Simulation summary

[DFT-r2SCAN] Cu atom at the [1-210]-axis symmetric tilt grain boundary on the (10-12) plane of hcp Ru, Ru substitutional site, 1.3 Å off the boundary plane, 1 solute/0.69 nm² (remark: this method missed its lab check): E_seg vs. substitutional solute in bulk Ru (E_seg < 0: segregation favored) = -0.28 eV